one manganese atom on an unsupported 1T-phase ZrS<sub>2</sub> monolayer with one sulfur vacancy on the upper side by RPBE on r2SCAN+rVV10 geometries (remark: the same calculation in r2SCAN+rVV10 missed its lab check) => transition-state energy for penetration relative to the free atom -0.51 eV, relative energy of the pass-through transition state (zero: adatom on pristine sheet) 1.98 eV
lone K atom on a substrate-free pristine 1T-ZrS<sub>2</sub> single layer by RPBE on r2SCAN+rVV10 geometries (remark: the same calculation in r2SCAN+rVV10 missed its lab check; may not be converged) => transition-state energy for penetration relative to the free atom 3.02 eV
one Au atom on free-standing monolayer 1T-PtSe2 with one Pt vacancy by HSE06+rVV10 on r2SCAN+rVV10 geometries (remark: the same calculation in r2SCAN+rVV10 missed its lab check) => transition-state energy for penetration relative to the free atom -1.40 eV, relative energy of the pass-through transition state (zero: adatom on pristine sheet) -0.04 eV
individual Mn atom on free-standing graphene with a pore-6 defect (six atoms of one ring removed), its 6 edge atoms each decorated with a single F by RPBE on r2SCAN+rVV10 geometries (remark: the same calculation in r2SCAN+rVV10 missed its lab check; the top is a crossing of two electronic states) => transition-state energy for penetration relative to the free atom 1.30 eV, relative energy of the pass-through transition state (zero: adatom on pristine sheet) 1.07 eV
one W atom on free-standing monolayer 1H-MoTe2 with two Te vacancies, one in each face and as close as they can be by RPBE on r2SCAN+rVV10 geometries (remark: the same calculation in r2SCAN+rVV10 missed its lab check; the top is a crossing of two electronic states) => transition-state energy for penetration relative to the free atom -4.55 eV, relative energy of the pass-through transition state (zero: adatom on pristine sheet) -3.49 eV
isolated titanium atom on a free-standing hexagonal BN monolayer with a single nitrogen vacancy by r2SCAN+rVV10 (remark: this method missed its lab check) => transition-state energy for penetration relative to the free atom -0.98 eV, E<sub>f</sub> of the penetration transition state (μ_Ti = bulk Ti) 3.90 eV, relative energy of the pass-through transition state (zero: adatom on pristine sheet) -0.14 eV
isolated Li atom on suspended defect-free single-layer 2H-MoS<sub>2</sub>, strained 2% biaxially in tension by RPBE on r2SCAN+rVV10 geometries (remark: the same calculation in r2SCAN+rVV10 missed its lab check; the saddle is unconfirmed) => transition-state energy for penetration relative to the free atom 2.20 eV
single Al atom on freestanding 1H-MoTe<sub>2</sub> monolayer with an Te divacancy formed by removing the top and bottom Te atoms of one column by rev-vdW-DF2 on r2SCAN+rVV10 geometries (remark: the same calculation in r2SCAN+rVV10 missed its lab check; may not be converged) => transition-state energy for penetration relative to the free atom -2.19 eV, relative energy of the pass-through transition state (zero: adatom on pristine sheet) -0.87 eV
lone K atom on a substrate-free pristine 1T-PtSe<sub>2</sub> single layer by rev-vdW-DF2 on r2SCAN+rVV10 geometries (remark: the same calculation in r2SCAN+rVV10 missed its lab check; may not be converged) => transition-state energy for penetration relative to the free atom 2.63 eV
one Au atom on a free-standing trigonal-prismatic (1H) WS<sub>2</sub> monolayer with two adjacent S top-bottom pairs missing by HSE06+rVV10 on r2SCAN+rVV10 geometries (remark: the same calculation in r2SCAN+rVV10 missed its lab check) => transition-state energy for penetration relative to the free atom -0.39 eV, relative energy of the pass-through transition state (zero: adatom on pristine sheet) 0.34 eV
unsupported defect-free monolayer hexagonal BN carrying a single fluorine atom by rev-vdW-DF2 on r2SCAN+rVV10 geometries (remark: r2SCAN+rVV10 missed the one such barrier measured; bonds of the sheet break open; partly strain, at r2SCAN+rVV10's lattice constant) => transition-state energy for permeation relative to the free atom 3.41 eV, energy relative to ½ F2 (at the transition state for passing through) 4.59 eV
one Mo atom on free-standing pristine monolayer 1H-WS2 by HSE06+rVV10 on r2SCAN+rVV10 geometries (remark: the same calculation in r2SCAN+rVV10 missed its lab check) => transition-state energy for penetration relative to the free atom 2.07 eV
one Mn atom on free-standing monolayer 1H-MoSe2 with two Se vacancies, one in each face and as close as they can be by r2SCAN+rVV10 (remark: this method missed its lab check; the top is a crossing of two electronic states) => transition-state energy for penetration relative to the free atom -0.76 eV, E<sub>f</sub> of the penetration transition state (μ_Mn = bulk Mn) 2.70 eV, relative energy of the pass-through transition state (zero: adatom on pristine sheet) 0.13 eV
one zinc atom on an unsupported GaSe monolayer with one selenium vacancy on the upper side by r2SCAN+rVV10 (remark: this method missed its lab check; may not be converged) => transition-state energy for penetration relative to the free atom 0.89 eV, E<sub>f</sub> of the penetration transition state (μ_Zn = bulk Zn) 2.58 eV, relative energy of the pass-through transition state (zero: adatom on pristine sheet) 1.02 eV
lone W atom on a substrate-free pristine 1T-TiS<sub>2</sub> single layer by HSE06+rVV10 on r2SCAN+rVV10 geometries (remark: the same calculation in r2SCAN+rVV10 missed its lab check) => transition-state energy for penetration relative to the free atom -4.56 eV
one Sn atom on free-standing monolayer 1T-PtSe2 with one Pt vacancy by r2SCAN+rVV10 (remark: this method missed its lab check; may not be converged; the atom pulls one of the sheet's from its place) => transition-state energy for penetration relative to the free atom -2.79 eV, E<sub>f</sub> of the penetration transition state (μ_Sn = bulk Sn) 0.60 eV, relative energy of the pass-through transition state (zero: adatom on pristine sheet) -1.16 eV
Ir single atom + 21.8° 5/7 tilt GB (N-N bonds) in free-standing h-BN monolayer by HSE06+rVV10 on r2SCAN+rVV10 geometries (remark: the same calculation in r2SCAN+rVV10 missed its lab check; the highest hop lies on one face, not in the crossing) => transition-state energy for penetration relative to the free atom 0.19 eV, relative energy of the pass-through transition state (zero: adatom on pristine sheet) 1.09 eV
one Ir atom on free-standing graphene with a divacancy whose 4 rim atoms each carry one H by rev-vdW-DF2 on r2SCAN+rVV10 geometries (remark: the same calculation in r2SCAN+rVV10 missed its lab check) => transition-state energy for penetration relative to the free atom -2.53 eV, relative energy of the pass-through transition state (zero: adatom on pristine sheet) -1.02 eV
one Re atom on free-standing monolayer h-BN with a single B vacancy whose 3 rim atoms are replaced by O by rev-vdW-DF2 on r2SCAN+rVV10 geometries (remark: the same calculation in r2SCAN+rVV10 missed its lab check; the top is a crossing of two electronic states; a second code binds it more weakly) => transition-state energy for penetration relative to the free atom 1.27 eV
single W adatom on suspended graphene containing a triple vacancy by r2SCAN+rVV10 (remark: this method missed its lab check; may not be converged) => transition-state energy for penetration relative to the free atom -9.57 eV, E<sub>f</sub> of the penetration transition state (μ_W = bulk W) -1.21 eV, relative energy of the pass-through transition state (zero: adatom on pristine sheet) -8.97 eV
one Ni atom on free-standing monolayer 1T-PtSe2 with one Pt vacancy by HSE06+rVV10 on r2SCAN+rVV10 geometries (remark: the same calculation in r2SCAN+rVV10 missed its lab check) => transition-state energy for penetration relative to the free atom -2.77 eV
isolated Ni atom on free-standing monolayer h-BN with a 55-77 Stone-Wales defect by HSE06+rVV10 on r2SCAN+rVV10 geometries (remark: the same calculation in r2SCAN+rVV10 missed its lab check; the atom heals the defect) => transition-state energy for penetration relative to the free atom 0.16 eV, relative energy of the pass-through transition state (zero: adatom on pristine sheet) 0.39 eV
one S atom on free-standing pristine monolayer h-BN by HSE06-D3(BJ) on r2SCAN+rVV10 geometries (remark: r2SCAN+rVV10 missed the one such barrier measured; bonds of the sheet break open; partly strain, at r2SCAN+rVV10's lattice constant) => transition-state energy for permeation relative to the free atom 6.11 eV
one Mo atom on free-standing graphene with a divacancy whose 4 rim atoms are replaced by N and O in turn by rev-vdW-DF2 on r2SCAN+rVV10 geometries (remark: the same calculation in r2SCAN+rVV10 missed its lab check) => transition-state energy for penetration relative to the free atom -2.78 eV, relative energy of the pass-through transition state (zero: adatom on pristine sheet) -2.42 eV
Pd single atom on pristine 1H-phase MoS<sub>2</sub> monolayer, free-standing by RPBE on r2SCAN+rVV10 geometries (remark: the same calculation in r2SCAN+rVV10 missed its lab check; the top is a crossing of two electronic states) => transition-state energy for penetration relative to the free atom 4.46 eV
one Na atom on free-standing monolayer 1T-ZrS2 with two S vacancies, one in each face and as close as they can be by rev-vdW-DF2 on r2SCAN+rVV10 geometries (remark: the same calculation in r2SCAN+rVV10 missed its lab check; the empty opening is metastable) => transition-state energy for penetration relative to the free atom -0.34 eV, relative energy of the pass-through transition state (zero: adatom on pristine sheet) 2.10 eV
one Li atom on a free-standing trigonal-prismatic (1H) WS<sub>2</sub> monolayer with two adjacent S top-bottom pairs missing by RPBE on r2SCAN+rVV10 geometries (remark: the same calculation in r2SCAN+rVV10 missed its lab check; the top is a crossing of two electronic states) => transition-state energy for penetration relative to the free atom 0.94 eV, relative energy of the pass-through transition state (zero: adatom on pristine sheet) 1.89 eV
lone sodium atom on a free-standing one-layer 1T-SnS<sub>2</sub> membrane with two S vacancies, one in each face and as near each other as possible by rev-vdW-DF2 on r2SCAN+rVV10 geometries (remark: the same calculation in r2SCAN+rVV10 missed its lab check) => transition-state energy for penetration relative to the free atom -0.79 eV, relative energy of the pass-through transition state (zero: adatom on pristine sheet) 1.50 eV
one Ta atom on free-standing monolayer 1H-MoS2 with one S vacancy in the upper face by r2SCAN+rVV10 (remark: this method missed its lab check) => transition-state energy for penetration relative to the free atom -2.70 eV, E<sub>f</sub> of the penetration transition state (μ_Ta = bulk Ta) 5.61 eV, relative energy of the pass-through transition state (zero: adatom on pristine sheet) 0.42 eV
lone ruthenium adatom on suspended monolayer 1H-WSe<sub>2</sub> with one oxygen dopant replacing an Se atom of the upper face by HSE06+rVV10 on r2SCAN+rVV10 geometries (remark: the same calculation in r2SCAN+rVV10 missed its lab check) => transition-state energy for penetration relative to the free atom -0.43 eV, relative energy of the pass-through transition state (zero: adatom on pristine sheet) 1.51 eV
one Ti atom on free-standing monolayer 1T-PtSe2 with one Pt vacancy by rev-vdW-DF2 on r2SCAN+rVV10 geometries (remark: the same calculation in r2SCAN+rVV10 missed its lab check; may not be converged; the atom pulls one of the sheet's from its place) => transition-state energy for penetration relative to the free atom -5.52 eV
one Ta atom on free-standing monolayer h-BN with a four-atom hole (one N and its three neighbours) whose 6 rim atoms each carry one H by r2SCAN+rVV10 (remark: this method missed its lab check) => transition-state energy for penetration relative to the free atom -0.17 eV, E<sub>f</sub> of the penetration transition state (μ_Ta = bulk Ta) 8.13 eV, relative energy of the pass-through transition state (zero: adatom on pristine sheet) 0.63 eV